Simulation summary

1. an In vacancy near the interface of HfO2 on In-terminated InAs(001), 3.5 Å into the InAs from interface 2, the lower cation-terminated (001) face of InAs against HfO2, at a site bonded to 4 As: HSE (remark: one site in one model; this method missed its lab check) isotropic As-75 hyperfine coupling of the atom with the most spin (charge state -2) 22.0 MHz